DFT results

Task: estimate the r2SCAN result for a silver substitutional on nickel (Ag<sub>Ni</sub>) (6-fold site) in Cu2 La3 Ni7 (C2/m) (sublattice concentration 1/21).
Answer: DOS near E<sub>F</sub> (about ±0.4 eV) 0.636 states/eV per atom

Q: What does v2-sregTM give for the (101) surface of Ta5Nb2 (I4/mmm) (9.7 Å film)?
A: The work function Φ is 3.83 eV.

Task: estimate the PBEsol result for Nb1 Si1 Ta1 (110) (Fmmm) (6.6 Å thick).
Answer: work function Φ 4.13 eV

Task: estimate the PBEsol result for Bi substituting for Hg in CdHgSTe (I212121) (1 in 8).
Answer: substitution energy 0.83 eV